Computed values

crystal  space group  theory  calculated VBM–CBM gap [eV]
RuTaO5  P2/m, no. 10  r²SCAN  0.28
TiTa(PO4)3  R-3, no. 148  HSE  4.79
ordered Sn0.5Si0.5O2  I41/amd, no. 141  r²SCAN  3.16
BaCHF2  P-1, no. 2  HSE  4.99